First-principles data

* NH3* on Al/Cu-terminated θ-CuAl2(101): rev-vdW-DF2 (remark: this method missed its lab check) adsorption energy (negative if bound) -0.86 eV
* Ta(NtBu)(NEt2)3 adsorbed on bare Pt(111), molecular adsorbate, areal density 0.60 nm⁻²: vdW-DF2 (remark: the same calculation in r2SCAN+rVV10 missed its lab check) adsorption energy (negative if bound) -1.51 eV